Calculated properties

With HISS, we obtain for V_Si near the interface of SiO2 on strain-relaxed Si0.25Ge0.75(001) (2.4 Å into Si0.25Ge0.75 from interface 1, local environment 2 Ge + 2 Si) (remark: one site in one model; includes a wider rearrangement of the stack; not converged with the cell's size; the same calculation in HSE06 missed its lab check) a trap energy E_T − E_V for the -1/-2 transition, with respect to the Si0.25Ge0.75 valence band of 0.80 eV.